Computed values

| formula | space group | case | theory | κ<sub>L</sub> along a in a single 100 nm grain [W/(m·K)] | lattice thermal conductivity along the b axis within a single 100 nm grain [W/(m·K)] | phonon thermal conductivity in the c direction inside one 100 nm grain [W/(m·K)] |
|---|---|---|---|---|---|---|
| SrHfTe3 | C2/m | at 300 K | r2SCAN+rVV10 | 1.6 | 1.3 | 0.99 |